DFT results

Li3Y2AsP2 [R3m]; r2SCANh; net magnetization: 0.00 μB per atom
KMoBr4 [P2/c]; r2SCAN+rVV10; net magnetization: 0.00 μB per atom